Task: estimate the GGA-PBEsol result for SrMg3O4 in Cmmm (remark: without LO-TO splitting).
Answer: maximum zone-center phonon frequency (no LO-TO splitting) 574 cm-1